When rhombohedral SrSc2HfO6 in R-3 is calculated with BLYP, the V/N is 16 Å³ per atom.
We ran DFT (r2SCAN) on V2AsC MAX phase and found that its volumetric mass density is 6.656 g cm⁻³, its mean nearest-neighbour distance is 2.185 angstrom, its unit-cell parameter a is 3.111 angstrom, its lattice parameter c is 11.24 angstrom and its average As-site bond length (12 nearest neighbors) is 2.820 angstrom. Experimentally, V2AsC (P63/mmc) has a density of 6.63 g/cm³ (theoretical density from lattice parameters) and a = 3.11, c = 11.3 Å (MAX phase).
When hexagonal InN (-2.4% uniaxial strain along [11-20], other dimensions held) is calculated with hybrid DFT (HSE06), the calculated energy gap is 0.7 eV. In the lab, unstrained InN (P63mc) shows a band gap of 0.7 eV (300 K, direct).
When monoclinic ZnGa2GeN4 in Pm (on the lattice of ZnAl2GeN4) is calculated with DFT (PBEsol) (remark: without LO-TO splitting), the highest-frequency Γ mode without LO–TO splitting is 798 cm⁻¹.
We ran PET-OMat-S (machine-learned potential) on trigonal HgCd3SeTe3 in P3m1 and found that its V/N is 35 Å³ per atom.
When monoclinic Sr2ZnSi3 in Cm is calculated with DFT (LDA) (remark: doubtful: it includes the strain energy of another functional's geometry), the formation energy is -0.4 eV atom⁻¹.
When monoclinic Sr2Ca2Zn2Bi3As in Cm is calculated with DFT (PBEsol), the bulk modulus K is 39 GPa.
We ran PET-MAD-S 1.6 (machine-learned potential) on Mg5ZnS2Te4 in P3m1 (remark: without LO-TO splitting) and found that its highest-frequency Γ mode without LO–TO splitting is 371 cm⁻¹.
We ran DFT (PBEsol) on orthorhombic MgHg3O4 in Cmmm and found that its V/N is 13 Å³ per atom.
We ran PET-OMAD-S (machine-learned potential) on rhombohedral Cd8S6SeTe in R3m (+2% uniaxial strain along [0001], other dimensions held) and found that its lowest zone-center optical phonon frequency (negative if imaginary) is 18.36 cm⁻¹.
We ran DFT (PBEsol) on triclinic In4AlBi2Sb3 in P1 and found that its formation energy is 0.0 eV atom⁻¹.
We ran r2SCAN+rVV10 on tetragonal Nb2S in P4/nmm and found that its density of electronic states g(E) within roughly 0.2 eV on either side of the Fermi level is 0.618 states/eV per atom.
We ran GW (G0W0@r2SCAN) on Mg2Cd2HgTe5 in R3m and found that its calculated minimum direct energy gap is 1.412 eV.
We ran r2SCAN+rVV10 on rhombohedral Mo2SSeTe2 in R3m (+2.4% biaxial strain in the (0001) plane) and found that its average of the two in-plane principal stresses (tension taken as positive) is 4.337 GPa.
We ran DFT (r2SCAN) on rhombohedral Ga2TeSe in R-3m (+1.5% shear strain between [11-20] and [1-100]) and found that its density of electronic states g(E) within roughly 0.2 eV on either side of the Fermi level is 0.406 states/eV per atom, its ⟨v_F⟩ is 9.351 10⁵ m/s, its strain energy is 0.518 meV atom⁻¹ and its shear stress τ is 0.425 GPa.
When cubic Tl3SO4F in P-43m is calculated with DFT (r2SCAN), the V/N is 19 Å³ per atom.
When Ni2PtAg3Bi6 in R-3 (+1% biaxial strain in the (0001) plane, other dimensions held) is calculated with OFR2, the density of electronic states g(E) within roughly 0.4 eV on either side of the Fermi level is 0.415 states/eV per atom.
We ran hybrid DFT (HSE06) on hexagonal Ga2S3 in P61 and found that its calculated minimum direct energy gap is 2.936 eV. As measured, Ga2S3 (Cc) has a band gap of 3.2 eV.
When tetragonal Ba2SrAg in P4mm is calculated with hybrid DFT (HSE06), the Debye temperature Θ_D from the average sound velocity is 128.4 K.
When cubic HfPdAgAl in F-43m is calculated with rMS-RPBEl, the formation energy is -0.5 eV atom⁻¹.
When tetragonal ZrAgCu in I4mm is calculated with BEEF-vdW, the density of electronic states g(E) within roughly 0.2 eV on either side of the Fermi level is 0.582 states/eV per atom, the ⟨v_F⟩ is 2.668 10⁵ m/s, the VRH shear modulus G is 23.86 GPa, the Hill-averaged Young's modulus is 66.68 GPa, the elastic stiffness c11 is 115.0 GPa and the elastic stiffness c12 is 112.7 GPa.
When tetragonal YZr2Rh in P4mm is calculated with HISS+SOC (remark: doubtful: it relaxed to a cell whose proportions differ from the given one's by over 8%), the V/N is 23 Å³ per atom.
We ran SevenNet-l3i5 (machine-learned potential) on cubic Zr6SnSi in Pm-3 and found that its bulk modulus K is 128 GPa.
When rhombohedral Mg3InAlS6 in R3m is calculated with r2SCAN+D3(BJ), the formation energy is -1.3 eV atom⁻¹.
We ran HISS on trigonal Ge5SnS4Se2 in P-3m1 (remark: doubtful: the gap is so narrow that the bands may be inverted) and found that its hole effective mass (harmonic mean over directions) is 0.054 m_0.
We ran PBEsol+DMFT on hexagonal ZrVP in P-62m and found that its maximum dynamically screened moment of a d shell in the paramagnetic state is 0.694 μB, its highest instantaneous on-site magnetic moment of the d electrons is 1.979 μB and its QP mass enhancement is 1.562.
When orthorhombic Ti2N2O in Cmc2_1 is calculated with GAM, the lowest zone-center optical phonon frequency (negative if imaginary) is 117.9 cm⁻¹.
We ran HSEsol on hexagonal RuZn2Al6 in P-62m and found that its V/N is 15 Å³ per atom.
We ran PET-OMAD-S (machine-learned potential) on Ta3AlC2 in P63/mmc (+1% uniaxial strain along [1-100]) and found that its lowest zone-center optical phonon frequency (negative if imaginary) is 48.14 cm⁻¹.
When monoclinic ScBiO4 in C2/c (on the lattice of YBiO4) is calculated with hybrid DFT (HSE06), the calculated minimum direct energy gap is 2.208 eV.
We ran hybrid DFT (HSE06) on monoclinic In2AlGaN3P in Cm and found that its density of electronic states g(E) within roughly 0.2 eV on either side of the Fermi level is 0.045 states/eV per atom.
We ran DFT (r2SCAN) on rhombohedral Ca4N2BrI in R-3m and found that its hole effective mass (harmonic mean over directions) is 0.823 m_0.